| formula | space group | system | functional | remark | mean electron mass [electron masses] |
|---|---|---|---|---|---|
| C30H36Br2N2S4 | P-1 | - | TM | - | 2.13 |
| CaTiPb2O6 (calcium titanium lead oxide) | P4mm | +0.75% biaxial strain in the (001) plane | GLLB-SC | - | 0.41 |
| Na2SnI4 (sodium tin iodide) | Cmmm | - | LDA | - | 0.38 |
| CH7N7O4 | Pc | -1% biaxial strain in the (001) plane | HSE06+D3(BJ) | doubtful: the cell isn't fully relaxed | 6.16 |
| BeCdHgS3 | Cm | - | GLLB-SC | - | 0.20 |
| C6H8N3O5Re | P-1 | - | r²SCAN+rVV10 | doubtful | 6.98 |
| InAl3As2P2 | P3m1 | - | PBEsol | - | 0.36 |
| NaAl2TaO6 (sodium aluminum tantalum oxide) | R-3 | - | PBEsol | doubtful | 1.73 |
| BaBiSe2F | P4/nmm | - | PBEsol | - | 0.14 |
| PdGeS2Se | C2/m | - | HLE17 | - | 0.52 |
| Rb2AuRhF6 | Fm-3m | - | PBEsol | - | 0.67 |
| CsHSb2MoO9 | P21/c | - | r2SCAN | - | 3.99 |